reduced-density amorphous InGaZnO4 (ρ = 5.53 g cm⁻³), O atom (bonded to 1 In, 1 Ga and 2 Zn; 2.55 Å from the defect) at an O vacancy (charge +2; the missing O was bonded to 2 In, 1 Ga and 1 Zn; nearest metals Zn at 2.2 Å, In at 2.5 Å, In at 2.6 Å, Ga at 3.0 Å and Ga at 3.3 Å)
functional: HSE06 on r²SCAN geometries
remark: such values missed their lab check; a learned potential made the glass; includes a lasting rearrangement of the glass
¹⁷O C_Q: -3.53 MHz